Computed values

With r²SCAN on HSE06 geometries, we obtain for a pair made of Ti on the Hf site and interstitial H in hafnia [Pca2₁, orthorhombic] (charge -2, spin 1/2, about C1 symmetry, nucleus: Hf with 7 O at 2.05 to 2.29 Å, 3.39 Å from the atom with the most spin) (remark: hardly checked against measurements for such a metal; the electron may be partly the host's own; the isotropic part lacks core polarization) an A_iso(¹⁷⁷Hf) of 5.49 MHz and a dipolar ¹⁷⁷Hf hyperfine coupling constant T (A∥ = a_iso + 2T) of 0.17 MHz. With DD-PBE0 on HSE06 geometries, we obtain for a pair made of Al on the Zr site and La on the Zr site in HZO [Pc, monoclinic] (polar orthorhombic phase, Hf and Zr in alternate (001) planes, charge -1, spin 1/2, about C1 symmetry, nucleus: Hf with 7 O at 2.05 to 2.30 Å, 2.14 Å from the atom with the most spin) (remark: this charge is never the stable one; the isotropic part lacks core polarization) an A_iso(¹⁷⁷Hf) of 6.85 MHz and a dipolar ¹⁷⁷Hf hyperfine coupling constant T (A∥ = a_iso + 2T) of 3.16 MHz. With hybrid DFT (HSE06), we obtain for a pair made of P on the Si site and Ti on the Hf site in zircon-type hafnium silicate (charge 0, spin 1/2, about C2v symmetry, nucleus: Hf with 8 O at 2.11 to 2.27 Å, 3.71 Å from the atom with the most spin, mean of 2 alike) (remark: hardly checked against measurements for such a metal; the isotropic part lacks core polarization) an A_iso(¹⁷⁷Hf) of 3.48 MHz and a dipolar ¹⁷⁷Hf hyperfine coupling constant T (A∥ = a_iso + 2T) of 0.33 MHz. Calculations on a pair made of B on the Si site and Hf on the Si site in α-quartz silica [P3₂21, trigonal] (charge 0, spin 1/2, about C1 symmetry, nucleus: Hf with 4 O at 1.90 to 2.03 Å, part of the defect, 2.03 Å from the atom with the most spin) with DD-PBE0 on HSE06 geometries (remark: the isotropic part lacks core polarization) yield an A_iso(¹⁷⁷Hf) of -4.16 MHz and a dipolar ¹⁷⁷Hf hyperfine coupling constant T (A∥ = a_iso + 2T) of 4.93 MHz.